{"compound": "gaseous Zn(OSiH3)", "system": "name: (siloxo)zinc", "method": "binary-encounter-Bethe (BEB) theory on G0W0 levels//ωB97X-D3(BJ)", "remark": "this method missed its lab check", "total electron ionization (EI) cross-section maximum [Å²]": 8.91}
{"compound": "gaseous WCl5(OEt)", "system": "name: pentachloro(ethoxo)tungsten", "method": "binary-encounter-Bethe (BEB) theory on G0W0 levels//ωB97X-D3(BJ)", "remark": "not checked against measurements", "total electron ionization (EI) cross-section maximum [Å²]": 29.6, "electron energy at the ionization cross section maximum [eV]": 71}
{"compound": "gaseous GeF(dmamp)", "system": "name: (1-dimethylamino-2-methyl-2-propoxo)fluorogermanium", "method": "binary-encounter-Bethe (BEB) theory on Hartree-Fock orbitals with an ωB97M-V threshold", "remark": "this method missed its lab check", "total electron ionization (EI) cross-section maximum [Å²]": 22.0}
{"compound": "gaseous SiHF", "system": "name: fluorosilylene", "method": "binary-encounter-Bethe (BEB) theory on G0W0 levels//ωB97X-D3(BJ)", "remark": "this method missed its lab check", "total electron ionization (EI) cross-section maximum [Å²]": 4.79}
{"compound": "gaseous TaCl5(PMe3)", "system": "name: pentachloro(trimethylphosphine)tantalum", "method": "binary-encounter-Bethe (BEB) theory on G0W0 levels//ωB97X-D3(BJ)", "remark": "not checked against measurements", "total electron ionization (EI) cross-section maximum [Å²]": 35.4, "electron energy at the ionization cross section maximum [eV]": 68}
{"compound": "gaseous CoBr2", "system": "name: cobalt dibromide", "method": "binary-encounter-Bethe (BEB) theory on G0W0 levels//ωB97X-D3(BJ)", "remark": "not checked against measurements", "total electron ionization (EI) cross-section maximum [Å²]": 11.3, "electron energy at the ionization cross section maximum [eV]": 68}
{"compound": "gaseous InCl2(OSiMe3)", "system": "name: dichloro(trimethylsiloxo)indium", "method": "binary-encounter-Bethe (BEB) theory on G0W0 levels//ωB97X-D3(BJ)", "remark": "this method missed its lab check", "total electron ionization (EI) cross-section maximum [Å²]": 24.7}
{"compound": "gaseous C2F3Br", "system": "name: bromotrifluoroethylene", "method": "binary-encounter-Bethe (BEB) theory on Hartree-Fock orbitals with an ωB97M-V threshold", "remark": "this method missed its lab check", "total electron ionization (EI) cross-section maximum [Å²]": 9.13}
{"compound": "gaseous ZrCp2Cl2", "system": "name: dichlorobis(cyclopentadienyl)zirconium", "method": "binary-encounter-Bethe (BEB) theory on G0W0 levels//ωB97X-D3(BJ)", "remark": "not checked against measurements", "total electron ionization (EI) cross-section maximum [Å²]": 35.5, "electron energy at the ionization cross section maximum [eV]": 70}
{"compound": "gaseous AlCl2(NMe2)", "system": "name: dichloro(dimethylamido)aluminium", "method": "binary-encounter-Bethe (BEB) theory on Hartree-Fock orbitals with an ωB97M-V threshold", "remark": "this method missed its lab check", "total electron ionization (EI) cross-section maximum [Å²]": 16.1}
{"compound": "gaseous Se(vinyl)2", "system": "name: divinylselenium", "method": "binary-encounter-Bethe (BEB) theory on G0W0 levels//ωB97X-D3(BJ)", "remark": "this method missed its lab check", "total electron ionization (EI) cross-section maximum [Å²]": 14.9}
{"compound": "gaseous TeOF4", "system": "name: tetrafluorooxotellurium", "method": "binary-encounter-Bethe (BEB) theory on Hartree-Fock orbitals with an ωB97M-V threshold", "remark": "this method missed its lab check", "total electron ionization (EI) cross-section maximum [Å²]": 8.03}
{"compound": "gaseous TeH(iPr)", "system": "name: hydrido(isopropyl)tellurium", "method": "binary-encounter-Bethe (BEB) theory on G0W0 levels//ωB97X-D3(BJ)", "remark": "this method missed its lab check", "total electron ionization (EI) cross-section maximum [Å²]": 15.0}
{"compound": "gaseous SnClBr", "system": "name: bromochlorotin", "method": "binary-encounter-Bethe (BEB) theory on Hartree-Fock orbitals with an ωB97M-V threshold", "remark": "this method missed its lab check", "total electron ionization (EI) cross-section maximum [Å²]": 11.2}
{"compound": "gaseous Ru(allyl)I(CO)", "system": "name: (allyl)(carbonyl)iodoruthenium", "method": "binary-encounter-Bethe (BEB) theory on G0W0 levels//ωB97X-D3(BJ)", "remark": "not checked against measurements", "total electron ionization (EI) cross-section maximum [Å²]": 22.6, "electron energy at the ionization cross section maximum [eV]": 70}
{"compound": "gaseous AlH(OMe)2", "system": "name: hydridodimethoxoaluminium", "method": "binary-encounter-Bethe (BEB) theory on G0W0 levels//ωB97X-D3(BJ)", "remark": "this method missed its lab check", "total electron ionization (EI) cross-section maximum [Å²]": 12.7}